## amorphous Ga-Zn oxide (Ga:Zn = 1:1), O atom (bonded to 1 Ga and 2 Zn; 2.96 Å from the defect) at an O vacancy with one H 2.2 Å away (charge -1; as H on metal; the missing O was bonded to 1 Ga and 3 Zn; the metals nearest to the vacant site are Zn at 1.5 Å, Zn at 1.9 Å, Zn at 2.1 Å, Ga at 2.3 Å and Ga at 3.4 Å)
r2SCAN meta-GGA results
remark: not checked against measurements; a learned potential made the glass; the structure isn't a minimum in HSE06; metals trap two of the electrons; without the cell's charged background, about 0.2 eV higher per unit of positive charge; with the core hole its sign may differ
initial-state contribution to the O 1s binding energy shift from the average over O atoms in the defect-free film: -0.66 eV
initial-state O 1s core-level shift (CLS) from the same atom's binding energy in the pristine structure: -0.19 eV